Calculated properties

With ωB97X-D3(BJ), we obtain for the reactant complex of the gas-phase protolysis Rh(Me-amd)(CO)2 + HCOOH → Rh(HCOO)(CO)2 + HMe-amd (singlet; HMe-amd: N,N'-dimethylacetamidine, Me-amd: N,N'-dimethylacetamidinate) a Rh–N separation for the bond that undergoes scission in the reaction of 2.07 Å, a Mayer bond order of the reaction's scissile Rh–N bond of 0.84, a H–O separation for the bond that undergoes scission in the reaction of 1.01 Å, a Mayer bond order of the reaction's scissile H–O bond of 0.90, a d(Rh–O) for the bond formed by the reaction of 3.77 Å and a MBO(Rh–O) for the bond formed during the reaction of 0.00.

Calculations on gaseous Rh(NMe2) (name: (dimethylamido)rhodium) with ωB97X-D3(BJ) yield a Rh–N distance of 1.882 Å.

With ωB97X-D3(BJ), we obtain for gaseous Rh(NH3)⁻ (triplet, anion of: amminerhodium) (remark: more diffuse functions might bind the anion more; the ion is at best metastable) a Rh–N distance of 2.248 Å.

Calculations on gaseous Rh(iPr-amd) (name: (N,N'-diisopropylacetamidinato)rhodium) with ωB97X-D3(BJ) (remark: a ground state's spin is unsure) yield a r(Rh-N) (center to ligand) of 2.034 Å and a N-Rh-N bond angle of 64 deg.

With ωB97X-D3(BJ), we obtain for the gas-phase ligand exchange Rh(Me-amd)(CO)2 + AlH3 → RhH(CO)2 + AlH2(Me-amd) (Me-amd: N,N'-dimethylacetamidinate) a length of the first reactant's rhodium–nitrogen bond undergoing reaction of 2.07 Å, a Rh–N Mayer bond order in the first reactant (reacting bond) of 0.93, a Hirshfeld charge of Rh in the first reactant of 0.22 e, a length of the aluminum–hydrogen bond that reacts in the second reactant of 1.59 Å, a Mayer's bond order for the reacting aluminum-hydrogen bond in the second-listed reactant of 0.95 and a Hirshfeld atomic charge q(Al) in the second reactant of 0.49 e.

Calculations on gaseous Rh(NH2)(chd) (name: amido(1,3-cyclohexadiene)rhodium) with ωB97X-D3(BJ) yield a Rh–N distance of 1.910 Å, a shortest distance from the central rhodium atom to a ligand carbon atom of 2.050 Å, a largest Rh–C separation between centre and ligand of 2.120 Å and a N-Rh-chd angle of 156 degrees.

With ωB97X-D3(BJ), we obtain for gaseous Rh(NH3) (name: amminerhodium) a Rh–N distance of 2.106 Å.